amorphous indium gallium zinc oxide with an atomic ratio of In:Ga:Zn = 2:3:1, O atom (bonded to 2 In and 1 Ga; 2.35 Å from the defect) at an O vacancy (charge 0; the missing O was bonded to 2 In, 1 Ga and 1 Zn; nearest metals Zn at 1.6 Å, Ga at 1.7 Å, In at 2.4 Å, In at 2.6 Å and In at 3.5 Å) by LAK on r²SCAN geometries (remark: such values missed their lab check; a learned potential made the glass) => ¹⁷O quadrupole coupling C_Q (eQV_zz/h) 4.83 MHz
amorphous indium gallium zinc oxide with an atomic ratio of In:Ga:Zn = 1:4:1, O atom (bonded to 3 Ga; to 1 In and 2 Ga without the defect; 1.63 Å from the defect) at an O vacancy (charge +2; the missing O was bonded to 3 Ga; nearest metals Ga at 1.7 Å, Ga at 2.3 Å, Ga at 2.3 Å, Ga at 3.4 Å and Ga at 3.6 Å) by LAK on r²SCAN geometries (remark: such values missed their lab check; a learned potential made the glass) => ¹⁷O quadrupole coupling C_Q (eQV_zz/h) 5.77 MHz
amorphous Ga-Zn oxide (Ga:Zn = 5:1), O atom (bonded to 2 Ga and 1 Zn; 3.00 Å from the defect) at an O vacancy with one H 2.1 Å away (charge -1; as H on metal; the missing O was bonded to 3 Ga; the metals nearest to the vacant site are Ga at 1.5 Å, Ga at 1.7 Å, Ga at 2.5 Å, Ga at 3.5 Å and Zn at 3.5 Å) by HSE06 on r²SCAN geometries (remark: such values missed their lab check; a learned potential made the glass; metals trap two of the electrons) => ¹⁷O quadrupole coupling C_Q (eQV_zz/h) 2.48 MHz
Ga-Zn-O in the amorphous phase (Ga:Zn at. ratio 1:2), O atom (bonded to 1 Ga and 2 Zn; 3.18 Å from the defect) at an O vacancy with one H 2.1 Å away (charge +1; as H on metal; the missing O was bonded to 3 Ga; the metals nearest to the vacant site are Ga at 1.9 Å, Ga at 2.2 Å, Ga at 2.4 Å, Zn at 2.6 Å and Zn at 2.7 Å) by LAK on r²SCAN geometries (remark: such values missed their lab check; a learned potential made the glass) => ¹⁷O quadrupole coupling C_Q (eQV_zz/h) 4.32 MHz
amorphous In-Zn oxide (In:Zn = 1:1), O atom (bonded to 1 In and 3 Zn; 3.87 Å from the defect) at an O vacancy (charge 0; the missing O was bonded to 1 In and 3 Zn; nearest metals In at 1.5 Å, Zn at 1.9 Å, Zn at 2.2 Å, Zn at 2.9 Å and Zn at 3.3 Å) by r2SCAN (remark: such values missed their lab check; a learned potential made the glass; the sign means little, as η is near 1) => ¹⁷O quadrupole coupling C_Q (eQV_zz/h) 2.91 MHz, asymmetry parameter η of the electric field gradient tensor 0.92
In-Ga-O in the amorphous phase (In:Ga at. ratio 2:1), O atom (bonded to 1 In and 2 Ga; to 2 In and 2 Ga without the defect; 2.89 Å from the defect) at an O vacancy (charge 0; the missing O was bonded to 2 In and 1 Ga; nearest metals Ga at 1.5 Å, In at 1.9 Å, In at 2.4 Å, In at 3.2 Å and Ga at 3.3 Å) by LAK on r²SCAN geometries (remark: such values missed their lab check; a learned potential made the glass) => ¹⁷O quadrupole coupling C_Q (eQV_zz/h) 2.68 MHz
In-Ga-O in the amorphous phase (In:Ga at. ratio 1:2), O atom (bonded to 2 In and 1 Ga; 1.59 Å from the defect) at interstitial H (charge +1; as a hydroxyl; nearest metals In at 2.5 Å, In at 2.5 Å, In at 2.7 Å, Ga at 2.7 Å and Ga at 2.7 Å) by HSE06 on r²SCAN geometries (remark: such values missed their lab check; a learned potential made the glass) => ¹⁷O quadrupole coupling C_Q (eQV_zz/h) 4.13 MHz
amorphous indium gallium zinc oxide with an atomic ratio of In:Ga:Zn = 1:3:2, O atom (bonded to 2 Ga and 1 Zn at 1.82 to 2.04 Å), pristine, quenched model 8 by r2SCAN (remark: such values missed their lab check; a learned potential made the glass) => ¹⁷O quadrupole coupling C_Q (eQV_zz/h) 5.63 MHz, asymmetry parameter η of the electric field gradient tensor 0.57